Calculated properties

At the rev-vdW-DF2 level, SiHI2 adsorbed on Si-terminated MnP-type RhSi(011) (axes b < a < c) precovered with 4.4 CH2CHCH2 per nm² (supercell area of 1.58 nm²) (remark: the layer rearranges into a higher form than its reference, and a lower one may exist) shows a nearest-neighbour Si_ads–Rh_surf distance of 2.30 Å, a nearest-neighbour H_ads–Rh_surf distance of 1.75 Å, a nearest-neighbour I_ads–Rh_surf distance of 2.76 Å, a max. I-Si bond length (adsorbate) of 2.68 Å and a d(Si–H) in the adsorbate of 1.66 Å.